First-principles data

- beta-V2N (space group P-31m): r2SCAN meta-GGA 300 K resistivity of 8-nm-wide square nanowires from r2SCAN, corrected for spin-orbit interaction where applicable 39.9 micro-ohm cm, Drude relaxation time at 300 K 10.5 fs, phonon contribution to the resistivity at 77 K from Ziman's formula with the r2SCAN functional and any spin-orbit coupling (SOC) correction 3.31 micro-ohm cm, unscreened plasma frequency ωp from the r²SCAN functional 3.54 eV, relative increase in electron-phonon resistivity with temperature at 300 K in r²SCAN (spin-orbit correction included, if any) 0.409 % per K, resistivity anisotropy ρ_max/ρ_min (r2SCAN, with any spin-orbit correction) 1.37
- tetragonal Ag3Cu2 (space group P4/nmm, No. 129): r2SCAN meta-GGA 300 K resistivity of 8-nm-wide square nanowires from r2SCAN, corrected for spin-orbit interaction where applicable 10.4 micro-ohm cm, electron Drude lifetime τD at T = 300 K from r2SCAN, with spin–orbit correction if any 23.4 fs, phonon contribution to the resistivity at 77 K from Ziman's formula with the r2SCAN functional and any spin-orbit coupling (SOC) correction 0.54 micro-ohm cm, r2SCAN plasma energy including any spin-orbit correction 8.71 eV, relative increase in electron-phonon resistivity with temperature at 300 K in r²SCAN (spin-orbit correction included, if any) 0.349 % per K, maximum-to-minimum directional resistivity ratio 1.03
- orthorhombic Y2GeAs (space group Cmcm, No. 63): r2SCAN meta-GGA 300 K resistivity of 8-nm-wide square nanowires from r2SCAN, corrected for spin-orbit interaction where applicable 57.7 micro-ohm cm, electron Drude lifetime τD at T = 300 K from r2SCAN, with spin–orbit correction if any 11.1 fs, phonon contribution to the resistivity at 77 K from Ziman's formula with the r2SCAN functional and any spin-orbit coupling (SOC) correction 10.06 micro-ohm cm, r2SCAN plasma energy including any spin-orbit correction 2.80 eV, relative increase in electron-phonon resistivity with temperature at 300 K in r²SCAN (spin-orbit correction included, if any) 0.354 % per K, maximum-to-minimum directional resistivity ratio 2.11
- ZrNbSi (space group I4/mmm), spin-orbit: if heavy: r2SCAN meta-GGA 300 K resistivity of 8-nm-wide square nanowires from r2SCAN, corrected for spin-orbit interaction where applicable 33.1 micro-ohm cm
- monoclinic Ti2Zr2N3 (space group C2/m, No. 12): r2SCAN meta-GGA 300 K resistivity of 8-nm-wide square nanowires from r2SCAN, corrected for spin-orbit interaction where applicable 46.9 micro-ohm cm, electron Drude lifetime τD at T = 300 K from r2SCAN, with spin–orbit correction if any 9.6 fs, phonon contribution to the resistivity at 77 K from Ziman's formula with the r2SCAN functional and any spin-orbit coupling (SOC) correction 2.87 micro-ohm cm, unscreened plasma frequency ωp from the r²SCAN functional 3.66 eV, relative increase in electron-phonon resistivity with temperature at 300 K in r²SCAN (spin-orbit correction included, if any) 0.453 % per K, resistivity anisotropy ρ_max/ρ_min (r2SCAN, with any spin-orbit correction) 1.49
- tetragonal Ag5Sc4La (space group P4/mmm, No. 123): r2SCAN meta-GGA 300 K resistivity of 8-nm-wide square nanowires from r2SCAN, corrected for spin-orbit interaction where applicable 33.9 micro-ohm cm, electron Drude lifetime τD at T = 300 K from r2SCAN, with spin–orbit correction if any 7.0 fs, phonon contribution to the resistivity at 77 K from Ziman's formula with the r2SCAN functional and any spin-orbit coupling (SOC) correction 7.83 micro-ohm cm, r2SCAN plasma energy including any spin-orbit correction 4.43 eV, phonon-limited TCR at 300 K 0.343 % per K, resistivity anisotropy ρ_max/ρ_min (r2SCAN, with any spin-orbit correction) 2.69
- orthorhombic ZnLa3N (space group Pnma, No. 62): r2SCAN meta-GGA 300 K resistivity of 8-nm-wide square nanowires from r2SCAN, corrected for spin-orbit interaction where applicable 177.3 micro-ohm cm, electron Drude lifetime τD at T = 300 K from r2SCAN, with spin–orbit correction if any 12.5 fs, phonon contribution to the resistivity at 77 K from Ziman's formula with the r2SCAN functional and any spin-orbit coupling (SOC) correction 32.66 micro-ohm cm, r2SCAN plasma energy including any spin-orbit correction 1.56 eV, relative increase in electron-phonon resistivity with temperature at 300 K in r²SCAN (spin-orbit correction included, if any) 0.350 % per K, resistivity anisotropy ρ_max/ρ_min (r2SCAN, with any spin-orbit correction) 1.72
- monoclinic Y5SeS5 (space group C2/m, No. 12): r2SCAN meta-GGA 300 K resistivity of 8-nm-wide square nanowires from r2SCAN, corrected for spin-orbit interaction where applicable 34.6 micro-ohm cm, electron Drude lifetime τD at T = 300 K from r2SCAN, with spin–orbit correction if any 9.3 fs, phonon contribution to the resistivity at 77 K from Ziman's formula with the r2SCAN functional and any spin-orbit coupling (SOC) correction 4.21 micro-ohm cm, r2SCAN plasma energy including any spin-orbit correction 4.31 eV, relative increase in electron-phonon resistivity with temperature at 300 K in r²SCAN (spin-orbit correction included, if any) 0.366 % per K, resistivity anisotropy ρ_max/ρ_min (r2SCAN, with any spin-orbit correction) 1.85